At the r2SCAN meta-GGA level, Ti in fcc Rh at the Σ = 11 symmetric tilt boundary, GB plane (113), rotation axis [1-10] (X_Rh substitutional at the GB, distance to GB plane 2.3 Å, one X atom per 0.84 nm²) (remark: this method missed its lab check) shows an energy of the segregated solute minus that of the solute on a substitutional site in bulk Rh of 0.03 eV.